With DFT-LDA, we obtain for neutral antisite S on the Se sublattice (site 1 of 7) in ordered Cd0.75Zn0.25S0.125Se0.875 (space group P3m1, No. 156) (48-atom host supercell, chemical potentials taken from the elemental phases) (remark: doubtful: it includes the strain energy of another functional's geometry) a formation energy E_f of -0.31 eV.

With r2SCAN meta-GGA, we obtain for intermetallic NbNi2 (space group P6_3/mmc, No. 194) a cell parameter a of 4.762 Å and a cell parameter along the c axis of 7.751 Å.

Calculations on a (110) slab of intermetallic RuCo4Ni (space group Amm2, No. 38) (4.3 Å thin film) with WC yield a density of electronic states g(E) within roughly 0.2 eV on either side of the Fermi level of 1.526 states/eV per atom, an electron spin polarization in an energy window around EF of -42.62 % and a maximum spin magnetic moment on a single atom of 1.973 μB.

Calculations on Ni3PtTiSi3 (nickel platinum titanium silicide) (space group Cmm2, No. 35) with SOGGA yield a calculated energy gap of 0.00 eV.